[LAK] HgMg₂ZnSeTe₃ [Amm2] (remark: doubtful: it includes the strain energy of another functional's geometry): formation energy = -0.67 eV/atom
[LDA] Ni₂Cu₃Al₃ [P6̄2m] (remark: doubtful: it includes the strain energy of another functional's geometry): formation energy = -0.34 eV/atom
[SCAN+rVV10] Ru₂GeSn [P4/mmm]: formation energy = -0.15 eV/atom
[TM] CaO2 [Cmcm]: formation energy = -2.04 eV/atom [observed: CaO2 (CaC2 type, I4/mmm): formation enthalpy -157.5 kcal/mol, or -2.277 eV/atom (298 K)]
[PET-MAD-S 1.6 (machine-learned potential)] Ca3GaN3 [P4/mmm]: formation energy = -0.90 eV/atom
[OFR2] PdCu₄Sb [F4̄3m]: formation energy = -0.01 eV/atom
[optB88-vdW] HfCuGe [P63/mmc]: formation energy = -0.38 eV/atom
[PBEsol] Be2Pb5S4Se3 [R3m]: formation energy = -0.40 eV/atom
[r2SCAN] Y₃O [P6₃22]: formation energy = -1.52 eV/atom
[HSE06] CaAg₂InS₄ [I4̄2m]: formation energy = -0.78 eV/atom
[r2SCAN] GaB₂As₃ [P3m1]: formation energy = -0.03 eV/atom
[SevenNet-0 (machine-learned potential)] Ba₄SrTe₅ [R3̄m]: formation energy = -1.83 eV/atom
[LDA] MgPt2 [P-62m]: formation energy = -0.58 eV/atom
[HSE06] ZrTaSi [I4/mmm]: formation energy = -0.82 eV/atom
[LDA] YPt₃Ga₄ [P4/mmm] (remark: doubtful: it includes the strain energy of another functional's geometry): formation energy = -0.79 eV/atom
[r2SCAN] Ga₅PSb₄ [I4̄]: formation energy = -0.27 eV/atom
[PBEsol] AgNiTe₂ [R3̄m]: formation energy = -0.09 eV/atom
[LDA] Hf2SnSSe5 [P3m1] (remark: doubtful: it includes the strain energy of another functional's geometry): formation energy = -1.04 eV/atom
[MACE-MPA-0 (machine-learned potential)] AgCu₂AsS₄ [Pmn2₁]: formation energy = -0.17 eV/atom
[HSE06] MgLa₄Cu [P4/mmm] (remark: doubtful: it includes the strain energy of another functional's geometry): formation energy = -0.06 eV/atom
[PBEsol] InGaPAs [Pmn2₁]: formation energy = -0.26 eV/atom
[HSE06] YAu₂Al [Fm3̄m]: formation energy = -0.74 eV/atom
[HSE06] CaAg5In [I-4m2]: formation energy = -0.20 eV/atom
[SCAN] V₃Li [Cmmm] (remark: doubtful: it includes the strain energy of another functional's geometry): formation energy = 0.17 eV/atom
[PBEsol] LiLaPtSn [F-43m]: formation energy = -0.85 eV/atom
[HSE06] Ti4NiGaC2 [P-6m2]: formation energy = -0.74 eV/atom
[PET-OMAD-S (machine-learned potential)] SrZn₂Ga [R3̄m]: formation energy = -0.24 eV/atom
[r2SCAN] Mn₃Pd₂ [P4/mmm] (remark: not the ground state; doubtful: it relaxed to a cell whose proportions differ from the given one's by over 8%): formation energy = -0.34 eV/atom
[rMS-RPBEl] PtRh₂ [I4/mmm] (remark: doubtful: it includes the strain energy of another functional's geometry): formation energy = -0.02 eV/atom
[r²SCAN+D3(BJ)] ZrHfSe2Te2 [P2/m]: formation energy = -1.28 eV/atom
[LDA] NiPt3Cu8 [P-3m1] (remark: doubtful: it includes the strain energy of another functional's geometry): formation energy = -0.06 eV/atom
[PBEsol] Lu3GaC [Pm-3m]: formation energy = -0.55 eV/atom